{"compound": "alpha-tantalum hemicarbide", "space_group": "P-3m1, no. 164", "system": "substitutional chromium on the tantalum site, substituted fraction x = 1/18", "method": "r2SCAN", "density of states within about 0.4 eV of the Fermi energy [states/eV per atom]": 0.308}
{"compound": "monoclinic In3Ga3PSb5", "space_group": "Cm, no. 8", "system": "substitutional mercury on the indium site (next to 1 P and 3 Sb), substituted fraction x = 1/9", "method": "PET-OMat-S (machine-learned potential)", "substitution energy [eV]": 0.65}
{"compound": "Ag2Zn7", "space_group": "P-31m", "method": "LAK", "density of states within about 0.4 eV of the Fermi energy [states/eV per atom]": 0.260}
{"compound": "cubic barium zirconium titanium oxide (Ba2ZrTiO6)", "space_group": "Fm-3m, no. 225", "system": "neutral interstitial fluorine, supercell of 30 atoms", "method": "PBEsol", "total magnetization of the cell [Bohr magnetons]": 1, "highest spin magnetic moment among all atomic sites [Bohr magnetons]": 0.493}
{"compound": "rhombohedral antimony", "system": "substitutional aluminum atom, substituted fraction x = 1/32", "method": "r2SCAN", "density of states within about 0.4 eV of the Fermi energy [states/eV per atom]": 0.193}
{"compound": "monoclinic ordered Sn0.5Ge0.25Si0.25 (001)", "space_group": "P21/m, no. 11", "system": "H-terminated 14.0 Å slab", "method": "r²SCAN+rVV10", "E_vac − E_VBM [eV]": 4.59}
{"compound": "tetragonal TaRu3Al2 intermetallic", "space_group": "P4/mmm, no. 123", "system": "(110) facet, film thickness 8.7 Å", "method": "LDA", "remark": "doubtful: it includes the strain energy of another functional's geometry", "specific surface energy [J/m²]": 2.79}
{"compound": "Pd3AuBi6Sb2", "space_group": "R-3", "system": "(0001) surface, 11.9 Å film", "method": "MS-B86bl", "density of states within about 0.2 eV of the Fermi energy [states/eV per atom]": 0.558}
{"compound": "orthorhombic barium copper oxide (Ba2CuO3)", "space_group": "Immm, no. 71", "system": "substitutional antimony on the copper site, substituted fraction x = 1/5", "method": "r²SCAN+D4", "remark": "doubtful: the average over energy may be far from the value at the Fermi level itself, and can even change the other way", "density of states within about 0.4 eV of the Fermi energy [states/eV per atom]": 0.117}
{"compound": "monoclinic hafnium telluride (Hf2Te)", "space_group": "C2/m, no. 12", "system": "(100) facet, film thickness 22.6 Å", "method": "r2SCAN", "WF [eV]": 4.00}
{"compound": "cubic TaCo4Cu intermetallic", "space_group": "F-43m, no. 216", "system": "neutral copper antisite on the cobalt site, pure-element reservoirs, 24-atom supercell", "method": "LDA", "remark": "doubtful: it includes the strain energy of another functional's geometry", "energy of formation [eV]": 0.29}
{"compound": "ScGeSb3Te7", "space_group": "P3m1", "system": "Bi substituting for Te (site 6 of 7), 1 in 28", "method": "r²SCAN+rVV10", "substitution energy [eV]": 1.02}